Simulation summary

H interstitial at a prismatic ⟨a⟩ edge dislocation in Co in P6_3/mmc (b = 1/3⟨11-20⟩, line direction [0001], slip plane (1-100), one defect per 8.2 Å of dislocation line) was studied in RPBE, where its H nearest-neighbour distance in bulk equals 1.81 Å, its net charge on the hydrogen atom from Löwdin population analysis, in the bulk equals -0.26 e and its Hirshfeld moment on the H atom in the bulk crystal equals 0.01 μB. Interstitial H at the (110) antiphase boundary in aluminum arsenide AlAs in F-43m (after in-plane rigid-body translation from the ideal configuration, in the +1 charge state) was studied in r2SCAN meta-GGA, where its d_min(H–X) at the minimum-energy site in the fault, X = any neighbouring atom equals 1.648 Å and its H nearest-neighbour distance far from the fault plane equals 1.543 Å. Interstitial hydrogen at the basal 90° Shockley partial with an silicon core in SiC in P6_3mc (4H polytype, Burgers vector 1/3⟨1-100⟩, line along ⟨11-20⟩, glide plane (0001), core structure: glide set, with the single-period reconstruction, one defect per 12.3 Å of line) was studied in r2SCAN meta-GGA, where its nearest-neighbor distance of H at the dislocation core, charge state +1 equals 1.48 Å, its net atomic charge of H at the dislocation core from Löwdin population analysis, charge state +1 equals -0.13 e, its distance from the dislocation core center to the most stable site, q = +1 equals 2.5 Å and its excess Voronoi volume, in the undecorated dislocation core, of the lowest-energy site for defect charge +1 equals 2.8 %. Substitutional H on the N site at a mixed-type threading dislocation with b = a + c in gallium nitride GaN in P6_3mc (b = (1/3)⟨11-23⟩, u = [0001], gliding on (1-100), lowest-energy core of those found, linear defect density 1/(10.4 Å)) was studied in r2SCAN meta-GGA, where its d_min(H–X) in bulk, X = any neighboring atom, charge state +2 equals 2.09 Å and its q_Löwdin(H), bulk, defect charge +2 equals -0.15 e.